barium palladium germanide (BaPdGe2) in R-3m, neutral palladium vacancy defect, 52-atom supercell, elemental reference states; r2SCAN; E_f: 1.86 eV
intermetallic PtIn2, (101)-oriented film, ~11 Å thick, outermost In replaced by Cd; HSE06; WF: 4.31 eV
Mo3Ge2Si4 in I4/mmm; SevenNet-0 (machine-learned potential); volume: 14.2 Å3/atom
ZrH2S2 in C2/m; PET-OMAD-S+D3(BJ) (machine-learned potential); GH: 14.42 GPa; modulus of elasticity (Hill average): 34.96 GPa; isotropic Poisson ratio (VRH): 0.212
InAu2Bi in Pmmn, neutral In vacancy, 32-atom cell, from the pure elements; MACE-MPA-0 (machine-learned potential); E_f: 1.33 eV
ZnPbTi4N2 in P-6m2, Co substituting for Ti (site 2 of 2), 1 in 16; r2SCAN+rVV10; mean density of states in a window of roughly ±0.4 eV centred on EF: 0.553 states/eV per atom
hafnium tantalum nitride (HfTa5N6) in P-3m1; r2SCAN+SOC; mean density of states in a window of roughly ±0.4 eV centred on EF: 0.295 states/eV per atom
intermetallic SrPtGa in P-6m2, neutral carbon at an interstitial site, simulation box of 24 atoms; r2SCAN; max. displacement of host atoms: 0.367 Å